Simulation summary

- CsCuSe [Cmcm]: DFT-PBEsol (remark: doubtful) hole effective mass (harmonic mean over directions) 0.503 m₀
- Cd3Mg3S2Se4 [P3m1], -3% uniaxial strain along [11-20], other dimensions held: DFT-PBEsol hole effective mass (harmonic mean over directions) 0.435 m₀, E_strain 6.031 meV per atom, uniaxial tensile stress (negative in compression) -2.345 GPa
- C6H14Cl2N2O2Zn [P-1], at 6 GPa: r2SCAN+D3(BJ) (remark: doubtful) hole effective mass (harmonic mean over directions) 4.110 m₀
- TiSi2O6 [C2], +3.6% shear strain between [001] and [010]: DFT-r2SCAN (remark: doubtful) hole effective mass (harmonic mean over directions) 2.449 m₀
- Na2SnBrI3 [I4mm]: DFT-r2SCAN hole effective mass (harmonic mean over directions) 0.142 m₀
- LaSnTe3 [P-31m]: MGGAC hole effective mass (harmonic mean over directions) 0.862 m₀
- ZrTiPd2Si2 [R3m]: DFT-PBEsol hole effective mass (harmonic mean over directions) 0.769 m₀, 50th-percentile optical transition energy 2.599 eV
- Pb2ZnWO6 [Fm-3m]: BLYP (remark: doubtful) hole effective mass (harmonic mean over directions) 0.828 m₀
- In2PbMo2O8 [R-3m]: revTPSS hole effective mass (harmonic mean over directions) 1.727 m₀
- PbSiCl6 [Fm-3m]: DFT-r2SCAN (remark: doubtful) hole effective mass (harmonic mean over directions) 1.635 m₀
- InGaAl3P5 [R3m], +1.2% biaxial strain in the (0001) plane: DFT-r2SCAN hole effective mass (harmonic mean over directions) 0.354 m₀, E_strain 3.504 meV per atom, mean biaxial stress (tension positive) 2.174 GPa
- C6H8B2O4 [P-1], +2.4% biaxial strain in the (010) plane, other dimensions held: HSE06+D3 (remark: doubtful) hole effective mass (harmonic mean over directions) 1.739 m₀
- HfSn4S4Se6 [P3m1]: rSCAN hole effective mass (harmonic mean over directions) 0.585 m₀
- Cs4Ag2AsBi [Amm2]: mBJ hole effective mass (harmonic mean over directions) 1.771 m₀
- C8H12S4 [P-1]: r2SCAN+D3(BJ)-ATM hole effective mass (harmonic mean over directions) 2.029 m₀
- HfSi4C5 [R3m]: LAK (remark: doubtful) hole effective mass (harmonic mean over directions) 0.764 m₀